Calculated properties

TiAl (space group P4/mmm), free-standing 0.92 nm thick (111) film, indices of the four-atom cell, 4 atomic layers | PBEsol on rescaled r²SCAN geometries (remark: not checked against measurements) | per-atom excess energy E_exc vs. bulk (0 K): 0.408 eV/atom | energy relative to bulk, normalised to the nominal surface area (T = 0 K): 1.91 J/m²
cubic RuSi (space group Pm-3m, #221), isolated [100] wire in vacuum, 0.47 nm in diameter,, 4-atom Ru2Si2 repeat unit | RPBE on rescaled r²SCAN geometries (remark: not checked against measurements) | per-atom excess energy E_exc vs. bulk (0 K): 1.517 eV/atom | energy relative to bulk, normalised to the nominal surface area (T = 0 K): 2.23 J/m²
Al (space group Fm-3m), free-standing 1.47 nm diameter [110] nanowire, 30 atoms per repeat | PBEsol on rescaled r²SCAN geometries (remark: not checked against measurements) | per-atom excess energy E_exc vs. bulk (0 K): 0.300 eV/atom | energy relative to bulk, normalised to the nominal surface area (T = 0 K): 1.09 J/m²
tetragonal MoSi2 (space group I4/mmm, #139), isolated [100] wire in vacuum, 0.8 nm in diameter,, 12-atom Mo4Si8 repeat unit | PBEsol on rescaled r²SCAN geometries (remark: not checked against measurements) | per-atom excess energy E_exc vs. bulk (0 K): 1.184 eV/atom | energy relative to bulk, normalised to the nominal surface area (T = 0 K): 2.85 J/m²
cubic Rh (space group Fm-3m, #225), self-supporting film (orientation (100), thickness 1.14 nm), 6 monolayers | RPBE on rescaled r²SCAN geometries (remark: not checked against measurements) | per-atom excess energy E_exc vs. bulk (0 K): 0.324 eV/atom | energy relative to bulk, normalised to the nominal surface area (T = 0 K): 2.10 J/m²
hexagonal TaN (space group P-6m2, #187), isolated [0001] wire in vacuum, 1.07 nm in diameter,, 24-atom Ta12N12 repeat unit | RPBE on rescaled r²SCAN geometries (remark: not checked against measurements) | per-atom excess energy E_exc vs. bulk (0 K): 0.597 eV/atom | energy relative to bulk, normalised to the nominal surface area (T = 0 K): 2.33 J/m²
cubic Au (space group Fm-3m, #225), self-supporting film (orientation (110), thickness 0.73 nm), 5 monolayers | r2SCAN (remark: not checked against measurements) | per-atom excess energy E_exc vs. bulk (0 K): 0.327 eV/atom | energy relative to bulk, normalised to the nominal surface area (T = 0 K): 1.09 J/m²
cubic NiSi2 (space group Fm-3m, #225), isolated [100] wire in vacuum, 0.86 nm in diameter,, 24-atom Ni8Si16 repeat unit | PBEsol on rescaled r²SCAN geometries (remark: not checked against measurements; run without spin, though it may be magnetic) | per-atom excess energy E_exc vs. bulk (0 K): 0.665 eV/atom | energy relative to bulk, normalised to the nominal surface area (T = 0 K): 1.76 J/m²
CoSi2 (space group Fm-3m), free-standing 1.04 nm diameter [100] nanowire, 36 atoms per repeat, as Co12Si24 | RPBE on rescaled r²SCAN geometries (remark: not checked against measurements) | per-atom excess energy E_exc vs. bulk (0 K): 0.515 eV/atom | energy relative to bulk, normalised to the nominal surface area (T = 0 K): 1.67 J/m²
hexagonal MoP (space group P-6m2, #187), self-supporting film (orientation (0001), thickness 3.98 nm), 25 atomic planes, top and bottom surfaces terminated by molybdenum | RPBE on rescaled r²SCAN geometries (remark: not checked against measurements) | E − E_bulk per atom (0 K, μ of excess atoms set to that of metallic Mo): 0.134 eV/atom | 0 K surface excess energy per nominal area with a metallic Mo reservoir for off-stoichiometric atoms: 2.92 J/m²
cubic Ir (space group Fm-3m, #225), self-supporting film (orientation (111), thickness 2.22 nm), 10 monolayers | RPBE on rescaled r²SCAN geometries (remark: not checked against measurements) | per-atom excess energy E_exc vs. bulk (0 K): 0.170 eV/atom | energy relative to bulk, normalised to the nominal surface area (T = 0 K): 2.08 J/m²
cubic Ag (space group Fm-3m, #225), self-supporting film (orientation (111), thickness 1.42 nm), 6 monolayers | r2SCAN (remark: not checked against measurements) | per-atom excess energy E_exc vs. bulk (0 K): 0.139 eV/atom | energy relative to bulk, normalised to the nominal surface area (T = 0 K): 0.91 J/m²